DFT results

## Ti4WAu3 [P4/mmm]
r2SCAN meta-GGA results
resistivity times mean free path along worst axis: 19.3 ×10⁻¹⁶ Ω m²
spin polarisation of current: -33 %

## ordered Hf₀.₅Ti₀.₅Fe [Fm3̄m, no. 225]
r2SCAN meta-GGA results
bulk modulus: 192 GPa

## Fr₂TlRhF₆ [Fm3̄m, no. 225]
r2SCAN shifted to the HSE06 gap results
onset of direct absorption at 10 per μm: 5.77 eV
direct absorption at 589 nm: 0.00 per μm
efficiency of an ideal solar cell 0.5 μm thick by direct absorption: 0.0 %

## Ca₃RhGe₃ [Cmcm, no. 63]
r2SCAN meta-GGA results
volume: 22.0 Å³ per atom

## Na6HgF12 [R-3]
r2SCAN meta-GGA results
states at the Fermi level: 0.50 per eV per atom

## Li₂P₃ [C2/m, no. 12]
r2SCAN+SOC results
r2SCAN gap with the coupling: 1.07 eV

## Li3Sc3GeS8 [R-3m]
r2SCAN meta-GGA results
volume: 18.8 Å³ per atom

## VO₂ [C2/m, no. 12]
HSE06 hybrid DFT results
calculated band gap: 2.01 eV
experiment: VO2 (monoclinic M1, P21/c): band gap = 0.7 eV (approximate, insulating phase below 68 C)

## Cu₂InSe₂S [Cc, no. 9]
r2SCAN meta-GGA results
mean Bader charge (Cu): 0.50 e
mean Bader charge (In): 1.19 e
mean Bader charge (Se): -0.65 e
mean Bader charge (S): -0.88 e

## ordered NaIn₀.₅Ga₀.₅F₃ [R3, no. 146]
r2SCAN meta-GGA results
volume: 14.8 Å³ per atom

## Cs₂Al₂Sb₂O₇ [P3̄m1, no. 164]
r2SCAN shifted to the HSE06 gap results
onset of direct absorption at 1 per μm: 4.82 eV
calculated onset above band gap: 0.10 eV
onset of direct absorption at 10 per μm: 4.92 eV
direct absorption at 589 nm: 0.00 per μm
efficiency of an ideal solar cell 0.5 μm thick by direct absorption: 0.0 %

## Cu₄SnP₁₀ [R3m, no. 160]
GW (G₀W₀@r2SCAN) results
quasiparticle weight at valence top: 0.74
quasiparticle weight at conduction bottom: 0.78

## C6H14N2O10 [P-1]
r2SCAN+rVV10 results
mean Bader charge (C): 0.45 e
mean Bader charge (H): 0.41 e
mean Bader charge (O): -0.93 e
mean Bader charge (N): 0.45 e

## La₈IrAu₂C [P1̄, no. 2]
r2SCAN meta-GGA results
electrons per atom (filled shells, La 5d): 2.1
band centre from the Fermi level (filled shells, La 5d): -1.60 eV
electrons per atom (filled shells, La 4f): 0.2
band centre from the Fermi level (filled shells, La 4f): -1.64 eV
electrons per atom (filled shells, Ir 5d): 7.9
band centre from the Fermi level (filled shells, Ir 5d): -2.84 eV

## Ir₂Te₃ [R3̄c, no. 167]
r2SCAN meta-GGA results
interband onset: 0.32 eV
sunlight absorbed by an opaque piece: 51 %
daylight through a 10 nm film: 23 %
width of hyperbolic range: 0.00 eV
mean interband ε2 from 800 to 2500 nm: 15

## Ba2Au6ZnSi [Fm-3m]
r2SCAN meta-GGA results
unscreened plasma energy of free electrons: 4.81 eV
lowest plasmon: 10.17 eV
plasmonic quality −ε1/ε2 at 633 nm: 0.34
sunlight absorbed by an opaque piece: 39 %
daylight through a 10 nm film: 54 %
mean interband ε2 from 800 to 2500 nm: 28